Crystal, Symmetry, Case, Theory, Result
cubic perovskite CsCdF3, "Pm-3m, #221", "(001) biaxial strain, ε = +1%", HSE06@PBE, calculated smallest direct gap 6.526 eV
K2Cr2MnO7, P21, -, r2SCAN, net moment 0.00 μB/atom